Na₂Si₃O₇·H₂O (#14) / DFT (r2SCAN) / bulk modulus divided by modulus of rigidity 1.44 / longitudinal wave velocity 5.89 km/s / S-wave velocity VS 3.53 km/s / average sound speed v_avg 3.91 km/s / θ_Debye 504 K / minimum lattice thermal conductivity 1.4 W/(m·K)
In₄MgGeSe₈ (#160) / r2SCAN+rVV10 (remark: metallic, and in good metals electrons carry most of the heat) / bulk modulus divided by modulus of rigidity 3.53 / longitudinal wave velocity 3.88 km/s / S-wave velocity VS 1.76 km/s / average sound speed v_avg 1.98 km/s / θ_Debye 199 K / minimum lattice thermal conductivity 0.47 W/(m·K)
C12H12CuN2O6S (C2/c) / r2SCAN+rVV10 / bulk modulus divided by modulus of rigidity 2.78 / longitudinal wave velocity 4.05 km/s / S-wave velocity VS 2.00 km/s / average sound speed v_avg 2.24 km/s / θ_Debye 314 K / minimum lattice thermal conductivity 0.99 W/(m·K)
BaSbS2F (P-1) / r2SCAN+rVV10 / bulk modulus divided by modulus of rigidity 1.77 / longitudinal wave velocity 3.34 km/s / S-wave velocity VS 1.90 km/s / average sound speed v_avg 2.11 km/s / θ_Debye 215 K / minimum lattice thermal conductivity 0.46 W/(m·K)